Simulation summary

compound  symmetry  system  method  remark  result
zinc blende gallium antimonide  No. 216  hydrogen at the antimony position, defect charge -2, off-center H resembling an interstitial next to a vacancy, scattering by free carriers excluded, 1e20 defects per cm³  r2SCAN + T-matrix and Boltzmann transport  this method missed its lab check on dopants that give free carriers; rough, as an atom is too loosely held to be harmonic  κL (300 K, defect mass perturbation only) 25.7 W/m·K
beta-Ga2O3  C2/m  Ti on Ga's site, octahedral Ga site, charge +1, no free-carrier scattering, 1e20 defects/cm³, averaged over directions  HSE06 (partly with r2SCAN force constants) + T-matrix and Boltzmann transport  the same calculation in r2SCAN missed its lab check on dopants that give free carriers; the change in the bonds probably reaches beyond the atoms calculated  κL (300 K, defect mass perturbation only) 16.1 W/m·K
zinc-blende AlAs  F-43m  O on As's site, charge +1, O relaxed off the site, no free-carrier scattering  HSE06 (partly with r2SCAN force constants) + T-matrix and Boltzmann transport  the same calculation in r2SCAN missed its lab check on dopants that give free carriers; the defect's scattering is probably a little low  phononic thermal conductivity at 300 K with 1 × 10¹⁷ defects per cubic centimeter 99.7 W/m·K; phononic thermal conductivity at 300 K with 1 × 10¹⁸ defects per cubic centimeter 96.2 W/m·K; phonon contribution to the thermal conductivity at 300 K with 1 × 10¹⁹ defects per cm³ 74.0 W/m·K; lattice contribution to the thermal conductivity at 300 K with 1 × 10²⁰ defects per cm³ 32.3 W/m·K; lattice thermal conductivity κL (300 K, 1e21 defects/cm³) 11.1 W/m·K
zinc blende silicon carbide  -  germanium at the carbon position, charge state +2, 2 unpaired electrons, free-carrier scattering neglected, defect concentration 1 × 10²⁰ cm⁻³  r2SCAN + T-matrix and Boltzmann transport  this method missed its lab check on dopants that give free carriers; the defect's scattering is probably a little low; leaves out scattering by the defect's spin or reorientation; may not be converged in the phonon mesh; rough, as its electronic state depends on the k-points  LTC at 300 K with the defect modelled solely by changes in interatomic force constants 252 W/m·K
β-silicon nitride  -  boron at an interstitial site, defects of charge +1, no scattering by free electrons or holes, mean over crystal directions  PBEsol (partly with r2SCAN force constants) + T-matrix and Boltzmann transport  the same calculation in r2SCAN missed its lab check on dopants that give free carriers; the defect's scattering is probably a little low; this method makes the pure crystal's conductivity far too high  phononic thermal conductivity at 300 K with 1 × 10¹⁷ defects per cubic centimeter 163 W/m·K; phononic thermal conductivity at 300 K with 1 × 10¹⁸ defects per cubic centimeter 160 W/m·K; phonon contribution to the thermal conductivity at 300 K with 1 × 10¹⁹ defects per cm³ 143 W/m·K; lattice contribution to the thermal conductivity at 300 K with 1 × 10²⁰ defects per cm³ 84.9 W/m·K; lattice thermal conductivity κL (300 K, 1e21 defects/cm³) 34.5 W/m·K
ZnInGaO4 (indium gallium zinc oxide)  No. 160  silicon at the gallium position, ordered approximant, 1e20 defects/cc, each with charge +1, excl. free-carrier scattering, directional avg.  r2SCAN + T-matrix and Boltzmann transport  this method missed its lab check on dopants that give free carriers; the defect's scattering is probably a little low; the real, disordered material conducts heat much less well  LTC at 300 K with the defect modelled solely by changes in interatomic force constants 23.7 W/m·K
bixbyite indium oxide  No. 206  strontium at the indium position, In(S6) site, q = -1, without phonon-carrier scattering, n_def = 1e20 cm⁻³  PBEsol (partly with r2SCAN force constants) + T-matrix and Boltzmann transport  the same calculation in r2SCAN missed its lab check on dopants that give free carriers  κL (300 K, defect mass perturbation only) 12.7 W/m·K
C  Fd-3m  interstitial Mg, charge +2, no free-carrier scattering, 1e20 defects/cm³  HSE06 (partly with r2SCAN force constants) + T-matrix and Boltzmann transport  the same calculation in r2SCAN missed its lab check on dopants that give free carriers; from a small supercell, whose images affect the defect strongly  LTC at 300 K with a 20 nm boundary MFP 56.3 W/m·K; LTC at 300 K with a 100 nm boundary MFP 132 W/m·K; LTC at 300 K with a 1000 nm boundary MFP 258 W/m·K
diamond cubic Si  Fd-3m  interstitial H, charge -1, no free-carrier scattering, 1e20 defects/cm³  PBEsol (partly with r2SCAN force constants) + T-matrix and Boltzmann transport  the same calculation in r2SCAN missed its lab check on dopants that give free carriers; from a small supercell, whose images affect the defect strongly  LTC at 300 K with a 20 nm boundary MFP 13.0 W/m·K; LTC at 300 K with a 100 nm boundary MFP 26.5 W/m·K; LTC at 300 K with a 1000 nm boundary MFP 49.2 W/m·K
zinc-blende GeSi  F-43m  Ru on Ge's site, ordered model, neutral, 1e20 defects/cm³  HSE06 (partly with r2SCAN force constants) + T-matrix and Boltzmann transport  the same calculation in r2SCAN missed its lab check; from a small supercell, whose images affect the defect strongly; the real, disordered material conducts heat much less well  LTC at 300 K with a 20 nm boundary MFP 8.69 W/m·K; LTC at 300 K with a 100 nm boundary MFP 19.9 W/m·K; LTC at 300 K with a 1000 nm boundary MFP 43.4 W/m·K
zinc-blende GaAs  F-43m  W on Ga's site, charge +1, 2 unpaired electrons, no free-carrier scattering  PBEsol (partly with r2SCAN force constants) + T-matrix and Boltzmann transport  the same calculation in r2SCAN missed its lab check on dopants that give free carriers; the defect's scattering is probably a little low; leaves out scattering by the defect's spin or reorientation  phononic thermal conductivity at 300 K with 1 × 10¹⁷ defects per cubic centimeter 35.9 W/m·K; phononic thermal conductivity at 300 K with 1 × 10¹⁸ defects per cubic centimeter 35.5 W/m·K; phonon contribution to the thermal conductivity at 300 K with 1 × 10¹⁹ defects per cm³ 32.3 W/m·K; lattice contribution to the thermal conductivity at 300 K with 1 × 10²⁰ defects per cm³ 21.1 W/m·K; lattice thermal conductivity κL (300 K, 1e21 defects/cm³) 8.80 W/m·K
zinc blende aluminum phosphide  No. 216  oxygen at the phosphorus position, 1×10²⁰ cm⁻³ defects in the +1 charge state, O displaced from the lattice site on relaxation, without phonon–carrier scattering  r2SCAN + T-matrix and Boltzmann transport  this method missed its lab check on dopants that give free carriers; the defect's scattering is probably a little low  LTC at 300 K with the defect modelled solely by changes in interatomic force constants 50.4 W/m·K
wurtzite indium nitride  -  fluorine at the nitrogen position, defects of charge +2 at 1×10²⁰ cm⁻³, no scattering by free electrons or holes, mean over crystal directions  PBEsol (partly with r2SCAN force constants) + T-matrix and Boltzmann transport  the same calculation in r2SCAN missed its lab check on dopants that give free carriers; the defect's scattering is probably a little low; the host's gap nearly or wholly closes in this functional  LTC at 300 K with a 20 nm boundary MFP 8.90 W/m·K; LTC at 300 K with a 100 nm boundary MFP 18.1 W/m·K; LTC at 300 K with a 1000 nm boundary MFP 32.3 W/m·K
rutile tin dioxide  No. 136  lithium at the tin position, defects of charge -3, no scattering by free electrons or holes, mean over crystal directions  PBEsol (partly with r2SCAN force constants) + T-matrix and Boltzmann transport  the same calculation in r2SCAN missed its lab check on dopants that give free carriers; the defect's scattering is probably a little low  phononic thermal conductivity at 300 K with 1 × 10¹⁷ defects per cubic centimeter 38.3 W/m·K; phononic thermal conductivity at 300 K with 1 × 10¹⁸ defects per cubic centimeter 38.1 W/m·K; phonon contribution to the thermal conductivity at 300 K with 1 × 10¹⁹ defects per cm³ 35.9 W/m·K; lattice contribution to the thermal conductivity at 300 K with 1 × 10²⁰ defects per cm³ 25.0 W/m·K; lattice thermal conductivity κL (300 K, 1e21 defects/cm³) 10.5 W/m·K
zinc blende boron phosphide  No. 216  arsenic at an interstitial site, charge state -1, free-carrier scattering neglected  r2SCAN + T-matrix and Boltzmann transport  this method missed its lab check on dopants that give free carriers  phononic thermal conductivity at 300 K with 1 × 10¹⁷ defects per cubic centimeter 466 W/m·K; phononic thermal conductivity at 300 K with 1 × 10¹⁸ defects per cubic centimeter 423 W/m·K; phonon contribution to the thermal conductivity at 300 K with 1 × 10¹⁹ defects per cm³ 289 W/m·K; lattice contribution to the thermal conductivity at 300 K with 1 × 10²⁰ defects per cm³ 128 W/m·K
sapphire (alumina)  -  barium at the aluminum position, 1×10²⁰ cm⁻³ defects in the -1 charge state, Ba displaced from the lattice site on relaxation, without phonon–carrier scattering  HSE06 (partly with r2SCAN force constants) + T-matrix and Boltzmann transport  the same calculation in r2SCAN missed its lab check on dopants that give free carriers; the defect's scattering is probably a little low  lattice thermal conductivity perpendicular to the c axis at 300 K 24.3 W/m·K; c-axis lattice thermal conductivity κL at 300 K 25.4 W/m·K
MgO (magnesium oxide)  No. 225  manganese at the magnesium position, neutral charge state, spin moment 5 μB, defect density 1×10²⁰ cm⁻³  PBEsol (partly with r2SCAN force constants) + T-matrix and Boltzmann transport  the same calculation in r2SCAN missed its lab check; leaves out scattering by the defect's spin or reorientation  LTC at 300 K with a 20 nm boundary MFP 18.3 W/m·K; LTC at 300 K with a 100 nm boundary MFP 28.8 W/m·K; LTC at 300 K with a 1000 nm boundary MFP 38.0 W/m·K
zinc-blende InP  F-43m  B on P's site, charge -2, no free-carrier scattering  PBEsol (partly with r2SCAN force constants) + T-matrix and Boltzmann transport  the same calculation in r2SCAN missed its lab check on dopants that give free carriers; the defect's scattering is probably a little low  phononic thermal conductivity at 300 K with 1 × 10¹⁷ defects per cubic centimeter 51.1 W/m·K; phononic thermal conductivity at 300 K with 1 × 10¹⁸ defects per cubic centimeter 50.6 W/m·K; phonon contribution to the thermal conductivity at 300 K with 1 × 10¹⁹ defects per cm³ 46.6 W/m·K; lattice contribution to the thermal conductivity at 300 K with 1 × 10²⁰ defects per cm³ 31.2 W/m·K; lattice thermal conductivity κL (300 K, 1e21 defects/cm³) 16.5 W/m·K
w-aluminum nitride  -  hydrogen at the nitrogen position, direction-averaged, neutral vacancy-interstitial-type complex with hydrogen off-center  PBEsol (partly with r2SCAN force constants) + T-matrix and Boltzmann transport  the same calculation in r2SCAN missed its lab check  phononic thermal conductivity at 300 K with 1 × 10¹⁷ defects per cubic centimeter 312 W/m·K; phononic thermal conductivity at 300 K with 1 × 10¹⁸ defects per cubic centimeter 304 W/m·K; phonon contribution to the thermal conductivity at 300 K with 1 × 10¹⁹ defects per cm³ 253 W/m·K; lattice contribution to the thermal conductivity at 300 K with 1 × 10²⁰ defects per cm³ 126 W/m·K; lattice thermal conductivity κL (300 K, 1e21 defects/cm³) 39.7 W/m·K
diamond-cubic germanium  -  zinc at an interstitial site, electrically neutral  r2SCAN + T-matrix and Boltzmann transport  this method missed its lab check; sensitive to a small gap between the defect's levels  phononic thermal conductivity at 300 K with 1 × 10¹⁷ defects per cubic centimeter 60.3 W/m·K; phononic thermal conductivity at 300 K with 1 × 10¹⁸ defects per cubic centimeter 59.4 W/m·K; phonon contribution to the thermal conductivity at 300 K with 1 × 10¹⁹ defects per cm³ 53.5 W/m·K; lattice contribution to the thermal conductivity at 300 K with 1 × 10²⁰ defects per cm³ 36.1 W/m·K; lattice thermal conductivity κL (300 K, 1e21 defects/cm³) 15.5 W/m·K
zincite (zinc oxide)  -  lithium at an interstitial site, defects of charge +1 at 1×10²⁰ cm⁻³, no scattering by free electrons or holes, mean over crystal directions  PBEsol (partly with r2SCAN force constants) + T-matrix and Boltzmann transport  the same calculation in r2SCAN missed its lab check on dopants that give free carriers; the defect's scattering is probably a little low  LTC at 300 K with a 20 nm boundary MFP 8.64 W/m·K; LTC at 300 K with a 100 nm boundary MFP 15.9 W/m·K; LTC at 300 K with a 1000 nm boundary MFP 26.2 W/m·K